DFT results

crystal, space group, case, theory, result
PbZrO3, R-3c, on the lattice of CaZrO3, r²SCANh, calculated Eg (direct) 4.026 eV
HfBi, "P63/mmc, hexagonal", -, PET-OMAD-S (machine-learned potential), lowest optical phonon frequency at Γ (imaginary shown as negative) 58.35 1/cm